First-principles data

| crystal | symmetry | case | method | remark | result | experiment |
|---|---|---|---|---|---|---|
| cubic Ti3GaC | #221 | +3% biaxial strain parallel to (001) | DFT-PBEsol | - | DOS within ~0.2 eV of EF 0.699 states/eV per atom; total energy per atom referenced to zero strain 29.04 meV/atom; mean in-plane stress (negative in compression) 10.35 GPa | - |
| hexagonal Hf3Zr3GeSi2 | #189 | +1.5% biaxial strain parallel to (11-20), zero out-of-plane strain | DFT-PBEsol | - | DOS within ~0.2 eV of EF 0.602 states/eV per atom; total energy per atom referenced to zero strain 8.304 meV/atom; mean in-plane stress (negative in compression) 4.423 GPa | - |
| tetragonal YRh2B2C | #139 | at 10 GPa | TM | - | DOS within ~0.2 eV of EF 0.323 states/eV per atom | - |
| orthorhombic Sc4Bi3S | #65 | - | DFT-HSE06 | - | DOS within ~0.2 eV of EF 0.311 states/eV per atom | - |
| CrS | P63/mmc | - | r2SCAN+SOC | not the ground state | DOS within ~0.2 eV of EF 0.410 states/eV per atom; maximum atom-resolved spin moment 3.831 μB; magnitude of the largest atomic orbital magnetic moment 0.018 μB | CrS (C2/c): ordered moment = 3.4 μB (for Cr, 77 K) |
| Pd3Pb4 | R-3m | - | DFT-PBEsol | - | DOS within ~0.2 eV of EF 0.424 states/eV per atom | - |
| L12 PdCu3 | #221 | - | vdW-DF2 | - | DOS within ~0.2 eV of EF 0.370 states/eV per atom; mean Fermi speed 7.274 10⁵ m/s | - |
| rhombohedral Ti3NbC2N2 | #160 | under uniaxial strain of -1.5% in the [11-20] direction | DFT-PBEsol | - | DOS within ~0.2 eV of EF 0.356 states/eV per atom; total energy per atom referenced to zero strain 3.263 meV/atom; uniaxial normal stress (compression negative) -7.103 GPa | - |
| quaternary Heusler MnFeCoGa | - | - | DFT-r2SCAN | - | DOS within ~0.2 eV of EF 1.181 states/eV per atom; mean Fermi speed 2.229 10⁵ m/s; spin polarization P close to the Fermi level -60.17 %; maximum atom-resolved spin moment 3.014 μB | - |
| tetragonal HfTiMoCo | #99 | - | TASK | - | DOS within ~0.2 eV of EF 0.735 states/eV per atom; mean Fermi speed 3.996 10⁵ m/s; spin polarization P close to the Fermi level 0.16 % | - |
| orthorhombic ZrTe3 | #63 | at 4.5 GPa | vdW-DF | - | DOS within ~0.2 eV of EF 0.316 states/eV per atom | - |
| tetragonal YPt2B2C | #139 | - | HISS+SOC | - | DOS within ~0.2 eV of EF 0.254 states/eV per atom | - |